DFT results

Within HSE06, the (11$\bar{2}$0) surface plane of TiTaW (P3m1, #156) (d$_{slab}$ = 6.8 Å) is found to have a near-Fermi-level density of states (DOS, window half-width ≈ 0.2 eV) of 0.898 states/eV per atom.

AlB2-type MgB$_{2}$ (P6/mmm, #191) was studied in r2SCAN, where its a-axis length equals 3.069 Å, its unit cell dimension c equals 3.498 Å, its volumetric mass density equals 2.672 g/cm³, its ⟨d$_{NN}$⟩ equals 2.011 Å and its average distance between Mg and its 12 nearest neighbours equals 2.490 Å. In experiments on it, a = 3.084, c = 3.522 Å (AlB2 type) and the density is 2.63 g/cm³ (hexagonal, theoretical density).

Within r2SCAN+SOC, the (11$\bar{2}$0) surface plane of CaPtAl$_{2}$ (R3m, #160) (d$_{slab}$ = 8.6 Å) (remark: doubtful: it includes the strain energy of another functional's geometry) is found to have a surface energy of 1.2 J m-2.

Within optB86b-vdW, Mg$_{3}$YZn$_{3}$ (P6$_{3}$/m, #176) is found to have a near-Fermi-level density of states (DOS, window half-width ≈ 0.4 eV) of 0.421 states/eV per atom.

Substitutional Cu on the Rh site (8-fold site) in Sc$_{3}$Rh$_{4}$Ga (R$\bar{3}$m, #166) (1 out of 16) was studied in SevenNet-0 (machine-learned potential), where its energy of substitution equals 1.4 eV.

Within SOGGA, NiPdCu$_{4}$Si$_{2}$ (Cmmm, #65) (remark: doubtful: it includes the strain energy of another functional's geometry) is found to have an alloy formation enthalpy from the I4/mmm parent compounds NiCu$_{2}$Si and PdCu$_{2}$Si of 15.46 meV per atom.

The (010) surface plane of SrV$_{2}$O$_{6}$ (C2/m, #12) (d$_{slab}$ = 5.4 Å) was studied in HSE06 (remark: doubtful: it includes the strain energy of another functional's geometry), where its surface energy equals 0.5 J m-2.

Within r2SCAN+D3(BJ)-ATM, O substituting for Cl in Rb2NbCl6 (Fm-3m) (1 in 24) is found to have an energy of substitution of -1.7 eV.

The (010) surface plane of Ir$_{2}$Rh$_{3}$ (P2$_{1}$/m, #11) (d$_{slab}$ = 3.8 Å) was studied in r2SCAN, where its ⟨d$_{NN}$⟩ equals 2.549 Å, its vertical distance between the film's topmost and bottommost nuclei equals 1.895 Å and its shortest nearest-neighbor distance equals 2.514 Å.

Ti4Mo3 (Cm) was studied in PBEsol, where its lowest zone-centre optic mode frequency (negative when imaginary) equals 117.8 1/cm.

The (001) surface of Cr2Al3 (P4132) (12.9 Å film) was studied in r2SCAN (remark: doubtful), where its electron work function equals 4.4 eV.

A neutral In vacancy (site 2 of 3) in In3GaP4 (I212121) (32-atom cell) was studied in HSEsol (remark: doubtful), where its cell spin magnetic moment equals 0.236 μB and its max. atomic spin moment m$_{s}$ equals 0.059 μB.

Cu$_{3}$AgPb$_{2}$Te$_{6}$ (P1, #1) was studied in PBEsol, where its formation energy equals 0.0 eV atom⁻¹.

Within HSE12s, the (10$\bar{1}$0) surface plane of MnAl$_{6}$Si$_{2}$ (P$\bar{6}$2m, #189) (d$_{slab}$ = 11.8 Å) (remark: doubtful) is found to have a near-Fermi-level density of states (DOS, window half-width ≈ 0.2 eV) of 0.254 states/eV per atom.

Zr$_{2}$Ta$_{3}$Ge$_{4}$ (P2$_{1}$/c, #14) was studied in optB86b-vdW (remark: doubtful: it includes the strain energy of another functional's geometry), where its formation energy equals -0.6 eV atom⁻¹.

Within r2SCAN+D3(BJ)-ATM, a sheet of Hf2TiS5Se is found to have an EA of 5.5 eV.

TaRh (P4/mmm, #123) was studied in r2SCAN, where its atomic volume equals 16 Å³/atom.

Within HSE06, the (100) surface plane of Sc$_{2}$MoGa$_{5}$ (I4mm, #107) (d$_{slab}$ = 15.3 Å) (remark: doubtful: it includes the strain energy of another functional's geometry) is found to have a surface energy of 1.3 J m-2.

Within r2SCAN, FeCoPd$_{2}$ (I4/mmm, #139) is found to have a near-Fermi-level density of states (DOS, window half-width ≈ 0.2 eV) of 0.440 states/eV per atom, a mean magnitude of the group velocity on the Fermi surface of 5.316 10⁵ m/s, an electron spin polarization in an energy window around E$_{F}$ of -40.29 % and a max. atomic spin moment m$_{s}$ of 3.264 μB.

Within N12-SX, Ba2Sc2Au2Te5Se (Pm) (remark: doubtful: it includes the strain energy of another functional's geometry) is found to have an alloy formation enthalpy from the P21/m parent compounds BaScAuTe$_{3}$ and BaScAuSe$_{3}$ of 4.264 meV per atom.

Within optPBE-vdW, a neutral Al vacancy (site 3 of 3) in In4Al3P5Sb2 (Cm) (42-atom cell, from the pure elements) (remark: doubtful: it includes the strain energy of another functional's geometry) is found to have a formation enthalpy of 2.6 eV.

PtPd$_{5}$ (C2/m, #12) was studied in HSE06 (remark: doubtful: it includes the strain energy of another functional's geometry), where its formation energy equals 0.0 eV atom⁻¹.

Mg$_{4}$Ag$_{3}$ (I4/mmm, #139) was studied in MS-PBEl (remark: doubtful: it includes the strain energy of another functional's geometry), where its formation energy equals -0.3 eV atom⁻¹.

Within PBEsol, a thin film exposing the (110) face of SrCaSn (approximately 11 Å thick, with Pb on the outermost Ca sites) is found to have a ⟨d$_{NN}$⟩ of 3.283 Å, an out-of-plane distance between the outermost atoms of 8.272 Å and a nearest-neighbour separation between a substitutional atom and the host film of 3.268 Å.

Within rVV10, substitutional Sn on the Al site in WFe$_{2}$Al (P4/mmm, #123) (1 out of 8) is found to have a near-Fermi-level density of states (DOS, window half-width ≈ 0.4 eV) of 0.838 states/eV per atom, an electron spin polarization in an energy window around E$_{F}$ of 48.35 %, a cell spin magnetic moment of 8.763 μB and a max. atomic spin moment m$_{s}$ of 0.706 μB.

TiFe$_{2}$Co$_{5}$ (I4/mmm, #139) was studied in r2SCAN (remark: doubtful), where its formation energy equals -0.2 eV atom⁻¹.

Within PBEsol, the (010) surface plane of C54 TiGe$_{2}$ (Fddd, #70) (d$_{slab}$ = 4.3 Å) is found to have a near-Fermi-level density of states (DOS, window half-width ≈ 0.2 eV) of 0.731 states/eV per atom.

Substitutional Zn on the Si site (site 4 of 5) in SiC (P3m1, #156) (1 out of 20) was studied in PBEsol (remark: doubtful: the moment doesn't fit the electron count, so bands are partly filled on this k-mesh), where its calculated largest energy gap near the Fermi level equals 0.967 eV and its calculated HOMO-LUMO energy gap ΔE$_{HL}$ equals 0.000 eV. As measured, undoped SiC (phase not stated) has a band gap of 2.86 eV (indirect).

Mn$_{2}$Pd$_{6}$Ag (C2/m, #12) was studied in MACE-MPA-0 (machine-learned potential) (remark: not the ground state), where its atomic volume equals 16 Å³/atom.

The (110) surface of Pb3SnSe4 (P4/mmm) (6.1 Å film) was studied in GW (G₀W₀@r2SCAN), where its calculated lowest direct band-gap energy E$_{dir}$ equals 2.085 eV.

Substitutional Li on the Sc site in L21 ScNi$_{2}$Ga (1 out of 8) was studied in r2SCAN+rVV10, where its near-Fermi-level density of states (DOS, window half-width ≈ 0.4 eV) equals 0.640 states/eV per atom.

A neutral Ta antisite on the vanadium site (site 2 of 2) in TaWV$_{2}$S$_{8}$ (Pmm2, #25) (24-atom supercell) was studied in HSE06 (remark: doubtful: the cells may be in different spin or electronic states, so their differences needn't come from the stated change), where its cell spin magnetic moment equals 4.495 μB.